DFT results

At the transition-state theory on optB88-vdW//r2SCAN+rVV10 (no better than guessing on published processes) level, the initial uptake of tricarbonyl(trimethylenemethane)ruthenium after the inhibitor 1-hexyne (100 Pa; a layer with a one-molecule gap in each cell wherever it stays) on Ru(0001) (bare) versus SiOCH, represented by methylated amorphous SiO₂ with 2.8 Si–CH₃ and 1.4 OH per nm² (under 10 Pa of precursor) (remark: r2SCAN+rVV10 missed its lab check on sticking probabilities; first steps on ideal surfaces, not a film's selectivity; one patch of a glass that a learned potential made; the limits are for a further step that takes 1 s or no time; the slab may have a lower form; this approach missed its lab check on selectivity; uptake on Ru(0001) is rough; uptake on SiOCH may be too low) shows a lower bound on log10 of the ratio of uptake rates, Ru(0001) to SiOCH, at 250 °C of -19.2, a lower bound on log10 of the ratio of uptake rates, Ru(0001) to SiOCH, at 350 °C of -16.3, an upper limit of log10 of the uptake rate on Ru(0001) over that on SiOCH at 250 °C of -17.6 and an upper limit of log10 of the uptake rate on Ru(0001) over that on SiOCH at 350 °C of -12.7.